{"compound": "tetragonal (P42/nmc) ZrO2 with Si on 3.12% of the cation sites and Ti on 3.12% of the cation sites", "system": "stress-free, one quasi-random Zr30SiTiO64 cell", "method": "r2SCAN+rVV10", "mean q_B(Si) [e]": 3.30, "mean q_B(Zr) [e]": 2.70, "mean q_B(Ti) [e]": 2.34, "mean q_B(O) [e]": -1.35}